Calculated properties

DFT (PBEsol) predicts that ZrTi₂RuN₄ (space group R3m) (remark: without LO-TO splitting) has an ω_max(Γ) of 689 1/cm.
DFT (r2SCAN) gives SnGe (space group P-6m2) (-3% uniaxial strain along [0001], other dimensions held) an average nearest-neighbor distance of 2.537 Å, a minimum distance from Sn to its nearest neighbors of 2.631 Å and a distance from Sn to its farthest first-shell neighbor of 2.788 Å.
DFT (r2SCAN) gives LuScAs₂O₈ (space group I4̄m2) (under +4.5% shear between [001] and [100]) an energy difference ΔE with respect to the unstrained lattice of 6.055 meV/atom and a shearing stress (τ) of 3.562 GPa.
HSE06+D3 gives LiYBr₄ (space group C2/m) a lowest optical phonon frequency at Γ (imaginary shown as negative) of 52.87 1/cm.
hybrid DFT (HSE06) gives BaIrRhB₂ (space group I4̄m2) a cell volume per atom of 17.5 Å^3/atom.
optPBE-vdW predicts that Mg2ZrS4 (space group C2/m) has a m_h* (harmonic average over directions) of 0.487 mₑ.
PET-OMAD-S (machine-learned potential) gives zinc blende GaBi (space group F4̄3m) a G_Hill of 15.28 GPa, a Hill-averaged Young's modulus of 40.56 GPa, a C11 of 50.92 GPa, a C12 of 33.29 GPa, a C44 of 22.08 GPa and a highest phonon frequency at q = 0 for the cell used in the calculation of 174.2 1/cm.
DFT (r2SCAN) predicts that VPdGeSi (space group Pmn2₁) (lattice parameters set to HfPdGeSi values) has a lowest optical phonon frequency at Γ (imaginary shown as negative) of 82.88 1/cm.